According to rev-vdW-DF2//r2SCAN+rVV10, AsMe3 adsorbed on hydroxylated α-Al2O3(0001), with 15.3 bridging OH per nm² (molecular adsorption, coverage 0.73 nm⁻²) (remark: not checked against measurements) has an adsorption energy (negative if bound) of -0.46 eV.
According to HISS, interstitial N2 in a-InGaZnO with In:Ga:Zn = 4:2:3 (site beside a cavity, molecular N2 when q = 0, no metal–N bond at either end, n-type limit with E_F at the CBM, vs. N2 gas) (remark: a learned potential made the glass; not checked against measurements; without dispersion; one site in one model) has a formation energy (charge 0) of 1.21 eV.
According to r2SCAN on HSE06 geometries, substitutional Cr on the Si site (Cr_Si) in alpha-quartz silica [P3221, no. 154] (charge 0, spin 1, about C2 symmetry, nucleus: O with 2 Si at 1.61 to 1.62 Å, 3.53 Å from the atom with the most spin, mean of 2 alike) has a quadrupole coupling eQVzz/h of ¹⁷O of -5.18 MHz and a net spin on the atom (in its Voronoi cell) of 0.001 electrons.
At the HSE06 on r2SCAN geometries level, an In atom (bonded to 6 O; 3.19 Å from the defect) at interstitial H (charge +1; as a hydroxyl; nearest metals In at 2.4 Å, In at 2.6 Å, Ga at 2.9 Å, In at 3.0 Å and Ga at 3.1 Å) in non-crystalline InGaZnO4 (remark: such values missed their lab check, which had only other elements; a learned potential made the glass) shows a quadrupole coupling C_Q of ¹¹⁵In of -165 MHz.
According to ωB97M-V//ωB97X-D3(BJ), the gas-phase dissociation Rh(NH2)2⁻ → Rh(NH2) + NH2⁻ (remark: not checked against measurements; a ground state's spin is unsure) has a dissociation energy at 0 K of 3.34 eV.
According to r2SCAN, a Ga atom (neighbours O at 1.81, 1.82, 1.82 and 1.93 Å; nearest metal Ga at 2.87 Å; 3.09 Å from the defect) at an O vacancy holding one H (charge 0; as H on metal; the missing O was bonded to 2 Ga and 1 Zn; nearest metals Ga at 1.8 Å, Ga at 2.0 Å, Zn at 2.4 Å, Ga at 3.1 Å and Ga at 3.1 Å) in amorphous Ga-Zn oxide (Ga:Zn = 5:1) (remark: a learned potential made the glass; this form is never the stable one in HSE06) has a net s spin on the atom (in its PAW sphere) of -0.002 electrons, a net p spin on the atom (in its PAW sphere) of -0.003 electrons and a net d spin on the atom (in its PAW sphere) of 0.000 electrons.
At the PBEsol ΔSCF on r2SCAN+rVV10 geometries level, a surface O atom (bonded to Si; accepting an H bond from N, accepting an H bond from O; level with the adsorbate-free surface's top heavy atom) beside reacted Sn(NMe2)4 (split into C6H19N3Sn (with H from the slab, on Si) and C2H6N (on Si)) on dimerized Si(100) (2×1) fully covered by OH/H pairs, one per dimer, with the OH groups in line along one side of the row (areal coverage of 0.85 per square nanometer) (remark: its lab check passed, but had no case like this; other products may be lower) shows a core-level O 1s binding energy (from the vacuum level of the adsorbate-free surface, calibrated to one measured line) of 533.73 eV.
At the rev-vdW-DF2//r2SCAN+rVV10 level, the reaction O-H* + InCp → O-In* + CpH (first ligand exchange) on hydroxylated bixbyite In2O3(111) (3.4 bridging OH nm⁻²) (slab model with a 1.78 nm² lateral cell) (remark: not checked against measurements) shows an adsorption energy before reaction (negative if bound) of -1.58 eV, a reaction energy (from the separated reactants to the separated products) of -0.16 eV, a reaction energy (from the separated reactants to the adsorbed products, before desorption) of -0.66 eV and a desorption energy of the gaseous product of 0.50 eV.
At the r2SCAN-D4//ωB97X-D3(BJ) level, electron-impact cracking of CFCl2 gas to CCl2⁺ + F + 2e⁻ (remark: not checked against measurements) shows a thermochemical threshold energy at 0 K of 13.30 eV.
At the r2SCAN level, the Cl-H pair (Cl_O–H_i) in baddeleyite (zirconia) (charge 0, at a 3-fold site of O, C1 symmetry, atom: the defect's H, with 2 Zr, 2 O and 1 Cl as neighbours) shows a single-atom (Einstein) wavenumber (stiffest axis, with all other atoms held) of 1511 cm-1, a single-atom (Einstein) wavenumber (middle axis, with all other atoms held) of 1093 cm-1 and a single-atom (Einstein) wavenumber (softest axis, with all other atoms held) of 880 cm-1.
According to PBEsol + a wind-force scattering model, the Ge solute–vacancy exchange jump into a neighboring Mo site of cubic Mo (molybdenum) [Im-3m, no. 229] (jump distance 2.73 Å, fractional displacement (0.5, 0.5, 0.5)) (remark: the same calculation in r2SCAN missed its lab check; its sign is often wrong in transition metals) has an electron-wind coefficient K, the wind's effective charge times the resistivity (negative if pushed along the electron flow) (current along the jump) of 60 μΩ cm.
At the TASK on r2SCAN+rVV10 geometries level, the short-circuited Ir/KNbO3/Ir heterostructure (tetragonal P4mm film, all layers (001)-oriented) (17 cation planes thick, ending in KO, fcc Ir strained to fit the film, abrupt single-domain model) (remark: not checked against measurements; carriers spilled into the film in r2SCAN+rVV10, so barriers and fields reflect a pinned band edge, not the interface) shows an out-of-plane electric field in the film (negative if it opposes the polarization) of -1.9 MV/cm.
According to r2SCAN+rVV10//rev-vdW-DF2, the dissociation of adsorbed CNH into adsorbed CN and H on Ru(0001) (remark: not checked against measurements) has a reaction energy (each species adsorbed separately) of -0.31 eV.
At the r2SCAN level, the F-F pair (F_O–F_i) in monoclinic hafnium oxide [P21/c, no. 14] (charge 0, on the O site with 3 Hf at 2.04 to 2.14 Å, atom: F with 1 F at 2.21 Å, 3 Hf at 2.24 to 2.47 Å and 7 O at 2.36 to 2.85 Å, part of the defect) shows a Bader charge of F (ground state) of -0.80 e.
At the r2SCAN+rVV10 with HSE06 band edges level, substitutional P on the Se site (P_Se) in monoclinic As2Se3 (arsenic triselenide) [C2/m, no. 12] (4i lattice site, nearest-neighbour shell of 3 As atoms, mean separation 2.64 Å) (remark: this method missed its lab check) shows a transition level above valence band (+1/-1) of 0.16 eV and a transition level below conduction band (+1/-1) of 0.90 eV.
According to r2SCAN+rVV10, the rutile phase of TiO2 ((101) film retaining 25% of the pseudomorphic strain on MoO2, P1 structure) (remark: not checked against measurements; its symmetry isn't settled) has a mean bond length of Ti of 1.958 Å, a shortest bond of Ti of 1.909 Å, an effective coordination number of Ti of 5.9, a largest displacement of Ti from its ideal site of 0.06 Å and a largest displacement of O from its ideal site of 0.02 Å.
At the r2SCAN level, W-segregated Ru(0001)/TiN(001) coincidence interface (interfacial solute density of one atom per 1.01 nm², 16:11 surface cells in coincidence at 4.3°, TiN side strained by 3.1% and -0.2%) (remark: this method missed its lab check; an idealized interface, with no sites tried inside the TiN) shows a Rice-Wang change in the work of separation per solute atom (negative if embrittling) (solute on the Ru fracture surface) of -0.08 eV and a change in the work of separation per area (solute on the Ru fracture surface) of -0.01 J/m².
At the optB88-vdW//r2SCAN+rVV10 level, the reaction MoCl5 → MoCl4* + Cl* at a full inhibitor layer of acetylacetone (enol) (bound by Hacac → C5H7O2* + ½ H2; 2.4 per nm²) on bare Pt(111) (1.67 nm² cell) (remark: not checked against measurements; a surface atom is drawn up, over an unknown barrier; the inhibitors move aside, over an unknown barrier) shows a reaction energy (from the separated reactants to the adsorbed products) of 0.44 eV.
At the PBE0-D3(BJ) level, the gas-phase reaction SiH3OH → SiH2O + H2 (remark: not checked against measurements) shows a reaction enthalpy at 298 K of 198.9 kJ/mol and a reaction entropy at 298 K and 1 bar of 108 J/(mol K).
At the transition-state theory on ωB97M-V//r2SCAN+rVV10 level, the reaction O-H* + InCp → O-In* + CpH (first ligand exchange) on hydroxylated β-Ga2O3(010), with 5.8 terminal OH and 5.8 bridging OH per nm² (1.37 nm² cell) (remark: r2SCAN+rVV10 missed its lab check on barriers) shows a log10 of the rate constant of crossing the barrier in s⁻¹ (from the adsorbed state, 300 °C) of 6.2 and a log10 of the rate constant of crossing the barrier in s⁻¹ (from the adsorbed state, 400 °C) of 7.2.
At the r2SCAN+rVV10 level, one H2O molecule in amorphous SiCN:H dielectric whose H atomic fraction is 39% (represented by Si36N22C28H54) (remark: not checked against measurements; the glass is a bond-switching model; for the intact gas, which may also react with the glass) shows a barrier to permeation (highest point of the easiest path through the glass, relative to the free gas, median over 5 cells) of -0.02 eV, a barrier to permeation with zero-point energy (highest point of the easiest path through the glass, relative to the free gas, median over 5 cells) of 0.06 eV, a barrier to diffusion (highest point of the easiest path through the glass, relative to the lowest site, median over 5 cells) of 0.64 eV and a barrier to diffusion with zero-point energy (highest point of the easiest path through the glass, relative to the lowest site, median over 5 cells) of 0.63 eV.
At the transition-state theory on rev-vdW-DF2//r2SCAN+rVV10 level, the reaction Mo(NtBu)2(NMe2)2 → Mo(NtBu)2(NMe2)* + NMe2* (Mo(NtBu)2(NMe2)2 = bis(tert-butylimido)bis(dimethylamido)molybdenum) at a full inhibitor layer of ethanol (bound by EtOH → C2H5O* + ½ H2; 6.7 per nm²), less one molecule per cell, on bare TiN(100) (1.78 nm² cell, gas at 10 Pa) (remark: not checked against measurements; with estimated vibrations) shows a Arrhenius activation energy of the reaction from the adsorbed state (250 °C) of 2.06 eV, a log10 of the rate constant of the reaction from the adsorbed state in s⁻¹ (250 °C) of -11.3 and a log10 of the forward rate per site in s⁻¹, ignoring the reverse reaction (250 °C) of -22.6.
At the RPBE//r2SCAN+rVV10 level, the reaction C2H2(g) → C2H2* (addition to dangling bonds; one C atom bonds to the bare site) at a bare C atom on 4H-SiC (000-1) surface with the remaining sites H-covered (H bonded to a neighbouring C, A = 0.98 nm² per cell) (remark: not checked against measurements) shows an adsorption energy before reaction (negative if bound) of 0.01 eV and a reaction energy (from the separated reactants to the product) of -0.70 eV.
At the HSE06 on r2SCAN+rVV10 geometries level, Sc-doped, O-deficient tetragonal HfO2 (P42/nmc) with Sc on 6.25% of cation sites and compensating vacancies on 1.56% of O sites (epitaxially strained to the (111) plane of the polar phase at +1% biaxial strain, in its own lowest-energy orientation, single Hf30Sc2O63 SQS) (remark: not checked against measurements; the tetragonal cell is distorted, and is tetragonal only on average) shows a calculated band gap (counting any defect levels) of 6.1 eV.
According to transition-state theory on r2SCAN+rVV10 (no better than guessing on published processes), the initial uptake of tetrakis(dimethylamido)hafnium after the inhibitor (dimethylamino)trimethylsilane (100 Pa; a layer with a one-molecule gap in each cell wherever it stays) on clean W(110) surface versus an a-Ta2O5 surface with 4.7 OH groups per nm² (precursor pressure at the surface 10 Pa) (remark: this method missed its lab check on sticking probabilities; first steps on ideal surfaces, not a film's selectivity; one patch of a glass that a learned potential made; the slab has a lower form; this approach missed its lab check on selectivity; uptake on W(110) may be too high) has a log10 of the uptake rate on W(110) over that on Ta2O5 (150 °C) of 6.7.
At the ωB97M-V//ωB97X-D3(BJ) level, gaseous NH2NHCH2 (remark: not checked against measurements) shows an adiabatic electron affinity (the anion is in loosely held pieces) of 1.36 eV.
At the LAK + Landauer transport level, the Σ3 (22-1)/(001)[1-10] asymmetric tilt grain boundary in L12 Al3Sc (remark: the same calculation in r2SCAN missed its lab check on pure metals' clean boundaries) shows a specific resistance of 1.43 fΩ m², a mean electron reflection probability (incident from the (22-1) grain) of 43.7 %, a mean electron reflection probability (incident from the (001) grain) of 45.8 % and a Landauer conductance per area of 0.3141 ×10¹⁵ S/m².
At the rev-vdW-DF2//r2SCAN+rVV10 level, the reaction N-H* + MoCl5 → N-MoCl4* + HCl on non-crystalline Si3N4 with 4.3 surface NH2 and 4.3 surface NH per square nanometer (1.16 nm² of surface per supercell) (remark: not checked against measurements; its edge-sharing tetrahedra may be unusually reactive; one patch of a glass that a learned potential made; the adsorbed by-product has given its proton to another atom; the slab has a lower form) shows a reaction energy (from the separated reactants to the adsorbed products) of -0.93 eV and a desorption energy of the gaseous product of 0.38 eV.
At the HSE06 level, an O vacancy holding two H in amorphous In-Ga-Zn oxide (In:Ga:Zn = 3:2:1) (mean over sites, Fermi level at the conduction band minimum, against ½O2 and ½H2) (remark: a learned potential made the glass; not checked against measurements) shows a formation energy (charge +2) of 2.43 eV and a formation energy (charge 0) of 3.91 eV.
At the HSE06 level, an O vacancy with added H near the interface of amorphous Al2O3 on amorphous InGa3Zn2O8 (2.0 Å into the amorphous Al2O3 from interface 1) (remark: one site in one model; includes a wider rearrangement of the stack; an unsure charge correction; a lower structure may be missing; the passivant doesn't stay bonded at the defect; binding against interstitial H probably comes from the glass's unlike sites, not an attraction; not checked against measurements) shows a binding energy (positive if bound) relative to interstitial H 4.1 Å into the amorphous Al2O3 (Fermi level at mid-gap of amorphous InGa3Zn2O8) of 1.12 eV.
At the CCSD(T)//ωB97X-D3(BJ) level, the vapor-phase oxidative addition (OA) step Rh(CH2CHCH2)(CO)2 + HI → RhH(CH2CHCH2)I(CO)2 (remark: the same calculation in ωB97M-V missed its lab check on transition metals' reaction enthalpies; the path may end in a higher isomer of the product) shows a reaction enthalpy at 298 K of -66.2 kJ/mol.
At the PBEsol on r2SCAN+rVV10 geometries level, Zr-doped rutile TiO2 (2 Zr replacing Ti in 8 formula units) (stress-free P1 structure, single quasirandom configuration, undistorted rutile axes chosen so that a ≤ b) (remark: not checked against measurements) shows a mean Born effective charge of O along a of -2.94 e, a mean Born effective charge of O along b of -2.95 e and a mean Born effective charge of O along c of -3.59 e.